{"compound": "MoCu", "space_group": "Pm-3m", "method": "optB88-vdW", "remark": "doubtful: it includes the strain energy of another functional's geometry", "energy relative to the Pmma structure [meV/atom]": 264.5}
{"compound": "MoIr", "space_group": "Pm-3m", "method": "TPSS", "remark": "doubtful: it includes the strain energy of another functional's geometry", "energy relative to the Pmma structure [meV/atom]": 673.5}